WC predicts that the (110) surface of Ga₂GeTe (space group I4̄2d, No. 122) (4.2 Å film) has a CBM depth below vacuum of 3.80 eV.

DFT (r2SCAN) gives the (010) surface of SrCuMnSe3 (space group P21/m) (5.9 Å film) a N(E) within ~0.2 eV of E_F of 0.219 states/eV per atom, a spin polarisation in the vicinity of the Fermi level of 96.27 % and a max. atomic spin moment m_s of 4.130 μB.